{"formula": "SrIr6Si4", "sg": "P-6m2", "xc": "r2SCAN", "abs. cross section per particle volume (small sphere in water, 400–700 nm) [μm²/μm³]": 12, "abs. cross section per particle volume (small sphere in water, 700–1350 nm) [μm²/μm³]": 4.7}
{"formula": "SrCaCu3", "sg": "Cmcm", "xc": "r2SCAN", "abs. cross section per particle volume (small sphere in water, 400–700 nm) [μm²/μm³]": 30, "abs. cross section per particle volume (small sphere in water, 700–1350 nm) [μm²/μm³]": 7.1}
{"formula": "Sc3MgRh2", "sg": "P4/mmm", "xc": "r2SCAN", "abs. cross section per particle volume (small sphere in water, 400–700 nm) [μm²/μm³]": 22, "abs. cross section per particle volume (small sphere in water, 700–1350 nm) [μm²/μm³]": 7.4}
{"formula": "Sc4Co3Pt", "sg": "Pmmm", "xc": "r2SCAN", "abs. cross section per particle volume (small sphere in water, 400–700 nm) [μm²/μm³]": 13, "abs. cross section per particle volume (small sphere in water, 700–1350 nm) [μm²/μm³]": 7.0}
{"formula": "La2RhAl", "sg": "Amm2", "xc": "r2SCAN", "abs. cross section per particle volume (small sphere in water, 400–700 nm) [μm²/μm³]": 19, "abs. cross section per particle volume (small sphere in water, 700–1350 nm) [μm²/μm³]": 4.4}
{"formula": "La3Y2Au3", "sg": "Immm", "xc": "r2SCAN", "abs. cross section per particle volume (small sphere in water, 400–700 nm) [μm²/μm³]": 25, "abs. cross section per particle volume (small sphere in water, 700–1350 nm) [μm²/μm³]": 6.0}
{"formula": "Sr2ZnAl3", "sg": "Pmm2", "xc": "r2SCAN", "abs. cross section per particle volume (small sphere in water, 400–700 nm) [μm²/μm³]": 26, "abs. cross section per particle volume (small sphere in water, 700–1350 nm) [μm²/μm³]": 5.5}
{"formula": "Ti4AlGe7", "sg": "I-4m2", "xc": "r2SCAN", "abs. cross section per particle volume (small sphere in water, 400–700 nm) [μm²/μm³]": 9.1, "abs. cross section per particle volume (small sphere in water, 700–1350 nm) [μm²/μm³]": 3.4}
{"formula": "Zr3Zn2Ga", "sg": "Cmmm", "xc": "r2SCAN", "abs. cross section per particle volume (small sphere in water, 400–700 nm) [μm²/μm³]": 14, "abs. cross section per particle volume (small sphere in water, 700–1350 nm) [μm²/μm³]": 5.7}
{"formula": "MgPd15Bi4", "sg": "P4/mmm", "xc": "r2SCAN", "abs. cross section per particle volume (small sphere in water, 400–700 nm) [μm²/μm³]": 12, "abs. cross section per particle volume (small sphere in water, 700–1350 nm) [μm²/μm³]": 3.5}
{"formula": "BaRhPdAs2", "sg": "I-4m2", "xc": "r2SCAN", "abs. cross section per particle volume (small sphere in water, 400–700 nm) [μm²/μm³]": 22, "abs. cross section per particle volume (small sphere in water, 700–1350 nm) [μm²/μm³]": 12}
{"formula": "RhPtSn2", "sg": "P-3m1", "xc": "r2SCAN", "abs. cross section per particle volume (small sphere in water, 400–700 nm) [μm²/μm³]": 20, "abs. cross section per particle volume (small sphere in water, 700–1350 nm) [μm²/μm³]": 6.8}
{"formula": "CaIrIn", "sg": "P-62m", "xc": "r2SCAN", "abs. cross section per particle volume (small sphere in water, 400–700 nm) [μm²/μm³]": 16, "abs. cross section per particle volume (small sphere in water, 700–1350 nm) [μm²/μm³]": 4.6}
{"formula": "BaSrZnGa", "sg": "F-43m", "xc": "r2SCAN", "abs. cross section per particle volume (small sphere in water, 400–700 nm) [μm²/μm³]": 29, "abs. cross section per particle volume (small sphere in water, 700–1350 nm) [μm²/μm³]": 6.7}
{"formula": "Rh5Zn3", "sg": "Cmmm", "xc": "r2SCAN", "abs. cross section per particle volume (small sphere in water, 400–700 nm) [μm²/μm³]": 14, "abs. cross section per particle volume (small sphere in water, 700–1350 nm) [μm²/μm³]": 3.0}
{"formula": "Y3PdIn2Al3", "sg": "P-62m", "xc": "r2SCAN", "abs. cross section per particle volume (small sphere in water, 400–700 nm) [μm²/μm³]": 14, "abs. cross section per particle volume (small sphere in water, 700–1350 nm) [μm²/μm³]": 4.7}